Y3Ni4Ga4 in Immm was studied in DFT-r2SCAN, where its per-atom electron population of the occupied Y(4d) states equals 2.0, its centroid of the occupied Y 4d PDOS (EF = 0) equals -2.43 eV, its per-atom electron population of the occupied Ni(3d) states equals 8.9, its centroid of the occupied Ni 3d PDOS (EF = 0) equals -1.89 eV, its per-atom electron population of the occupied Ga(4s) states equals 1.2 and its centroid of the occupied Ga 4s PDOS (EF = 0) equals -6.85 eV.

AlReCl8 in Cmcm was studied in r2SCAN+rVV10, where its per-atom electron population of the occupied Al(3p) states equals 1.5, its per-atom electron population of the occupied Re(5d) states equals 4.9, its centroid of the occupied Re 5d PDOS (E_VBM = 0) equals -4.17 eV, its per-atom electron population of the occupied Cl(3p) states equals 5.3 and its centroid of the occupied Cl 3p PDOS (E_VBM = 0) equals -3.11 eV.